Computed values

gas-phase RuF3 fragmenting into RuF2 and atomic fluorine / B2GP-PLYP-D3(BJ)//ωB97X-D3(BJ) (remark: not checked against measurements) / bond dissociation energy at 0 K: 3.11 eV
gas-phase dissociation Ta(NtBu)(NMe2) → Ta(NMe2) + NtBu / ωB97M-V//ωB97X-D3(BJ) (remark: not checked against measurements) / bond dissociation energy at 0 K: 5.77 eV
gas-phase GeHI fragmenting into GeI and atomic hydrogen / ωB97M-V//ωB97X-D3(BJ) (remark: not checked against measurements) / bond dissociation energy at 0 K: 2.73 eV
the gas-phase dissociation B(iPr)Cl2 → B(iPr)Cl + Cl / CCSD(T)//ωB97X-D3(BJ) (remark: not checked against measurements) / bond dissociation energy at 0 K: 5.20 eV
gas-phase LaCl2 fragmenting into LaCl and atomic chlorine / ωB97M-V//ωB97X-D3(BJ) (remark: not checked against measurements; a ground state's spin is unsure; spin-contaminated) / bond dissociation energy at 0 K: 5.18 eV
the gas-phase dissociation [LiCl]2 → LiCl + LiCl / B2GP-PLYP-D3(BJ)//ωB97X-D3(BJ) (remark: not checked against measurements) / bond dissociation energy at 0 K: 2.22 eV
gas-phase dissociation W(O)Me2 → WMe2 + O / B2GP-PLYP-D3(BJ)//ωB97X-D3(BJ) (remark: not checked against measurements; a ground state's spin is unsure) / bond dissociation energy at 0 K: 7.86 eV
reaction TiO(OH)(g) → TiO(g) + OH(g) / r²SCAN-D4//ωB97X-D3(BJ) (remark: not checked against measurements) / bond dissociation energy at 0 K: 4.54 eV